DFT results

1. zinc-blende CdS in F-43m, #216, point defect Mg_Cd: DD-RSH-CAM closest magnesium–sulfur distance, charge state +2 2.37 Å, Mg displacement from the ideal lattice site, charge state +2 0.52 Å
2. CdI2-type HfS2, point defect Mg_Hf: r²SCAN+rVV10 (remark: this charge state isn't settled) closest magnesium–sulfur distance, charge state 0 2.42 Å, Mg displacement from the ideal lattice site, charge state 0 0.44 Å, closest magnesium–sulfur distance, charge state -1 2.54 Å, Mg displacement from the ideal lattice site, charge state -1 0.09 Å, closest magnesium–sulfur distance, charge state -2 2.58 Å, Mg displacement from the ideal lattice site, charge state -2 0.01 Å